When WOCl<sub>4</sub> + SiH<sub>2</sub>I<sub>2</sub> → WOCl<sub>3</sub>I + SiH<sub>2</sub>ClI (gas-phase ligand exchange) is calculated with ωB97X-D3(BJ), the Δ<sub>r</sub>S(298 K, 1 bar) is 17.8 J/(mol K) and the ΔZPE of reaction is 0.3 kJ mol⁻¹. We ran DFT (PBEsol) on F<sub>As</sub> in GaAs (charge state 0, optimized geometry with off-center F, similar to an interstitial-vacancy complex) and found that its distance r(F–Ga) to the 2 nearest Ga atoms adjacent to F or to its site before relaxation is 2.04 Å, its F–Ga stretching force constant for the 2 nearest Ga atoms among the neighbors of F and of its initial site is 2.1 eV/Å², its F–Ga distance (3rd to 4th nearest Ga among the neighbors of F and of its initial site) is 2.97 Å and its k<sub>stretch</sub>(F–Ga) for the 3rd–4th closest Ga to F among those adjacent to it or to its initial site is 0.0 eV/Å². When Ta<sub>i</sub> in ferroelectric orthorhombic HfO<sub>2</sub> is calculated with hybrid DFT (HSE06) (remark: a lower state may be missing; spin-orbit coupling matters here, and is left out; less sure for a partly filled d or f shell; a charge may not be stable; the host's gap may be too narrow; this method missed its lab check), the (3+/2+) thermodynamic transition level above the valence band edge is 3.50 eV, the (3+/2+) thermodynamic transition level below the conduction band edge is 2.57 eV, the (2+/+) thermodynamic transition level above the valence band edge is 3.61 eV and the (2+/+) thermodynamic transition level below the conduction band edge is 2.47 eV. We ran PBE0-D3(BJ)//ωB97X-D3(BJ) on the gas-phase dissociative electron attachment e⁻ + AcOEt → OEt + CH3CO⁻ (parent molecule: ethyl acetate) (remark: not checked against measurements; a structure keeps a stray imaginary mode) and found that its 0 K thermochemical limit for the reaction is 3.81 eV. When dissociative electron attachment to gas-phase Ru(CO)<sub>4</sub>(PH<sub>3</sub>) producing Ru(CO)<sub>4</sub>⁻ and PH<sub>3</sub> is calculated with B2GP-PLYP-D3(BJ)//ωB97X-D3(BJ) (remark: not checked against measurements), the 0 K thermochemical limit for the reaction is -0.56 eV. We ran r²SCAN-D4//PBE0-D3(BJ) on the gas-phase reaction VCp2 + HF → VCpF + CpH (remark: not checked against measurements) and found that its ΔH_298K for the reaction is 69.4 kJ mol⁻¹. We ran transition-state theory on ωB97M-V//r²SCAN+rVV10 on the reaction [C5HF6O2]* + Mo(CO)6 → [C5HF6O2]Mo(CO)5* + CO at a full inhibitor layer of hexafluoroacetylacetone (enol) (bound by Hhfac + OH* → C5HO2F6* + H2O; 2.7 per nm²), less one molecule per cell, on a-Al<sub>2</sub>O<sub>3</sub> with a surface OH coverage of 7.2 per nm² (in-plane cell area 1.11 nm², pressure of the gas 10 Pa) (remark: not checked against measurements; one patch of a glass that a learned potential made; the slab has a lower form; with estimated vibrations) and found that its activation energy of the reaction from the adsorbed state, from the local Arrhenius slope at 250 °C is 1.63 eV, its decadic logarithm of the rate coefficient in s⁻¹ for reaction out of the adsorbed state at 250 °C is -3.5, its log10 of the rate constant of the reverse reaction in s⁻¹ at 250 °C is 12.1 and its base-10 logarithm of the reactive sticking coefficient, 250 °C is -15.3. We ran DFT (PBEsol) on polar orthorhombic (Pca21) HfO2 with La on 3.12% of the cation sites and Nb on 3.12% of the cation sites (stress-free, one quasi-random Hf30LaNbO64 cell, uniform polarization reversal with the polar and spacer layers swapping roles) (remark: not checked against measurements; another path to the same state is lower) and found that its polarisation switching barrier is 77.5 meV per formula unit. When wurtzite-structure Al<sub>0.67</sub>Sc<sub>0.33</sub>N with 16.7% of its cation sites occupied by B ((0001) film, in-plane biaxial strain +3%, a single quasi-random Al<sub>24</sub>Sc<sub>16</sub>B<sub>8</sub>N<sub>48</sub> configuration) is calculated with r²SCAN+rVV10, the mass per unit volume is 3.300 g/cc, the effective polar phonon frequency for E ⊥ c is 562 cm^-1 and the effective polar phonon frequency parallel to c is 411 cm^-1. We ran RPBE//rev-vdW-DF2 on the reaction AlHI* → AlH* + I* on Al-terminated θ-CuAl2(001) (remark: this method puts whole depositions too far uphill) and found that its reaction energy E<sub>rxn</sub>, non-interacting separate adsorbates is -0.03 eV. When Co(CO)<sub>3</sub>(NO) adsorbed on the clean Cu(111) surface (non-dissociative adsorption, θ = 1.14 nm⁻²) is calculated with r²SCAN+rVV10, the total Bader charge summed over the adsorbate atoms, net of nuclear charge is -0.89 e and the ΔΦ<sub>ads</sub> is 0.31 eV. We ran HSE06 (partly with r²SCAN force constants) + T-matrix and Boltzmann transport on N<sub>O</sub> in rutile SnO<sub>2</sub> in P4<sub>2</sub>/mnm, #136 (q = -1, without phonon-carrier scattering, orientational average) (remark: the same calculation in r2SCAN missed its lab check on dopants that give free carriers; the defect's scattering is probably a little low) and found that its lattice thermal conductivity (LTC) with 1 × 10^17 defects/cm^3 at T = 300 K is 47.7 W/m-K, its lattice thermal conductivity κ<sub>L</sub> (300 K, 1e18 defects/cm³) is 47.7 W/m-K, its phonon thermal conductivity at 300 K and a defect density of 1 × 10¹⁹ cm⁻³ is 47.4 W/m-K, its phonon thermal conductivity at 300 K and a defect density of 1 × 10²⁰ cm⁻³ is 45.2 W/m-K and its κ<sub>ph</sub> (T = 300 K, n<sub>def</sub> = 1 × 10²¹ cm⁻³) is 34.1 W/m-K. When the reaction N-SiH(NMe2)2* + N2H4 → N-SiH(NMe2)(NHNH2)* + HNMe2 (co-reactant's ligand exchange; following N-H* + SiH(NMe2)3 → N-SiH(NMe2)2* + HNMe2; the grafted Si is bonded to one NH of the surface) on β-Si<sub>3</sub>N<sub>4</sub> (0001) surface with NH<sub>2</sub> and NH densities of 6.0 and 6.0 nm⁻², respectively (1.50 nm² simulation cell) is calculated with r²SCAN+rVV10 (remark: this method missed its lab check on barriers; a higher saddle may lie on the way), the E<sub>a</sub> from the adsorbed state is 1.55 eV, the apparent barrier referenced to separated reactants is 1.04 eV, the reverse barrier from the adsorbed products is 1.29 eV and the overall energy barrier including desorption (largest rise from any state to a later one) is 1.55 eV. When the reaction SiI2* → SiI* + I* on Si-terminated tetragonal MoSi2(112) is calculated with RPBE//rev-vdW-DF2, the transition-state energy relative to the gas-phase reactant is -1.41 eV. When HN(CH<sub>3</sub>)<sub>2</sub> adsorbate on TaSi<sub>2</sub>(10-12), Si-terminated is calculated with rev-vdW-DF2 (remark: this method missed its lab check), the binding energy to the surface (negative if bound) is -1.19 eV and the E<sub>form</sub> (ref. CH<sub>4</sub>(g), NH<sub>3</sub>(g), H<sub>2</sub>(g)) is 0.70 eV. When the gas-phase dissociation HNEtMe → NEtMe + H (parent molecule: ethylmethylamine) is calculated with CCSD(T)//ωB97X-D3(BJ) (remark: not checked against measurements), the 0 K bond dissociation energy is 3.95 eV. We ran DFT (r2SCAN) on Ta in Im-3m, #229 (uniaxial tension along [111] superimposed on a constant hydrostatic pressure of 8 GPa, other stress components relaxed, stress and strain relative to the hydrostatic state) and found that its transverse strain along [1-10] at 1% tensile strain is -0.3 %, its transverse strain along [1-10] at 2.5% tensile strain is -0.8 %, its transverse strain along [1-10] at 5% tensile strain is -1.6 %, its transverse strain along [1-10] at 7.5% tensile strain is -2.4 %, its transverse strain along [1-10] at 8.8% tensile strain is -3.0 % and its transverse strain along [1-10] at 10% tensile strain is -3.5 %. We ran ωB97M-V/SMD//B3LYP-D4 on the second transition state in the aqueous cleavage of the Sn-O bond of Sn(OH)3-OSn(OH)3 (a cluster model of SnO2) by two HF (3 further explicit waters, etchant at 1 mol/L, its parts already together, a path on which the metal first binds the new group; at this point: Sn-F forms and H transfer) and found that its Wiberg bond order between the central Sn and the leaving O is 0.40, its IAO atomic charge at the Sn centre is 2.03 e, its leaving O atom charge (IAO) is -0.85 e and its WBI(Sn–F, forming) is 0.05. When MoO<sub>2</sub>(CH<sub>3</sub>)F/Mo(110) is calculated with rev-vdW-DF2, the q<sub>Bader</sub>(ads) is -2.13 e, the adsorption-induced work function change at a coverage of one adsorbate per 1.12 nm² is 0.03 eV and the highest unscaled harmonic adsorbate frequency ω<sub>max</sub> is 2982 cm^-1. We ran r²SCAN on r²SCAN+rVV10 geometries on a surface O atom (bonded to Zn and Ga, and to Si of the adsorbate; 0.4 Å below the adsorbate-free surface's top heavy atom) beside reacted SiH(NMe2)3 (split into C6H18N3Si (on O) and H (on Ga)) on amorphous InGaZnO<sub>4</sub> surface at a coverage of 6.9 OH per nm² (surface concentration Γ = 0.86 nm⁻²) (remark: one small patch, and a learned potential made the glass; the surface is metastable, as it has a lower form; other products may be lower) and found that its Bader charge on O in the ground state is -1.48 e and its Bader charge on O in the core-hole state, including the charge of the hole is -0.88 e. We ran transition-state theory on optB88-vdW//r²SCAN+rVV10 on (1-ethyl-1,4-cyclohexadiene)(ethylbenzene)ruthenium adsorbed on a full inhibitor layer of acetylacetone (enol) (bound by Hacac → C5H7O2* + ½ H2; 2.5 per nm²) on clean Ru(0001) surface (in-plane cell area 1.57 nm², pressure of the gas 10 Pa) (remark: not checked against measurements; with estimated vibrations) and found that its log₁₀ of the equilibrium fractional surface coverage of the undissociated molecule at 250 °C, reactions excluded is -4.1. We ran DFT (r2SCAN) on an O atom (bonded to 2 In and 3 Zn; 2.58 Å from the defect) at an O vacancy (charge 0; the missing O was bonded to 2 In and 2 Zn; nearest metals Zn at 1.5 Å, In at 1.9 Å, In at 2.4 Å, Zn at 2.6 Å and Zn at 3.0 Å) in amorphous In-Zn oxide (In:Zn = 1:3) (remark: not checked against measurements; a learned potential made the glass; it may ionize in a larger cell; includes a lasting rearrangement of the glass; with the core hole its sign may differ) and found that its initial-state chemical shift of the O 1s binding energy from its mean in the defect-free film is 0.46 eV and its initial-state O 1s core-level binding energy shift relative to the same atom in the defect-free structure is 0.17 eV. When an O atom (bonded to 1 In, 1 Ga and 2 Zn; 2.70 Å from the defect) at interstitial H (charge +1; as a hydroxyl; nearest metals Zn at 2.2 Å, Zn at 2.4 Å, Zn at 2.5 Å, Ga at 2.5 Å and In at 2.7 Å) in amorphous In-Ga-Zn oxide (In:Ga:Zn = 1:1:2) is calculated with DFT (r2SCAN) (remark: not checked against measurements; a learned potential made the glass; without the cell's charged background, about 0.2 eV higher per unit of positive charge; with the core hole its sign may differ), the initial-state chemical shift of the O 1s binding energy from its mean in the defect-free film is 0.34 eV and the initial-state O 1s core-level binding energy shift relative to the same atom in the defect-free structure is 0.27 eV. When H<sub>Se</sub> in orthorhombic Sb<sub>2</sub>Se<sub>3</sub> in Pnma, #62 (substitutional on Wyckoff letter c (multiplicity 4), antimony coordination number 3, mean neighbour distance 2.87 Å) is calculated with r²SCAN+rVV10, the Bader charge on H for defect charge state q = +1 is -0.34 e and the Bader charge on H for defect charge state q = -1 is -0.35 e.